Calculated properties

formula  symmetry  system  theory  formation energy [eV per atom]  experimental value
CaH2O2  P21/c, monoclinic  -  r²SCAN+rVV10  -2.04  CaH2O2 (P-3m1): formation enthalpy -986.09 kJ/mol, or -2.044 eV/atom (single crystal, 298.15 K, solution calorimetry)
BLi2Pt3  P4332, cubic  -  r²SCAN  -0.60  -
LaLuS3  Pnma, orthorhombic  -  r²SCAN  -2.44  -
Cs2F6InLi  Fm-3m, cubic  -  HSE06  -2.83  -
Be3Rh2Sc  P6/mmm, hexagonal  -  r²SCAN  -0.58  -
B2C3LaTh2  Pm, monoclinic  spin-paired calculation  r²SCAN+rVV10  -0.49  -
V2Os  P-3m1  -  r²SCAN  -0.43  -
RhSn  P213  -  r²SCAN  -0.46  -
Na4Al3Si3O12Cl  P63  -  r²SCAN  -2.89  Na8Al6Si6O24Cl2 (sodalite, P-43n): formation enthalpy -13458 kJ/mol (298.15 K)
SiSrZn  P63/mmc, hexagonal  -  HSE06  -0.45  -
AsBa2CuS  P63/mmc, hexagonal  -  r²SCAN  -1.50  -
In2MoS2  R3m, rhombohedral  -  r²SCAN+rVV10  -0.54  -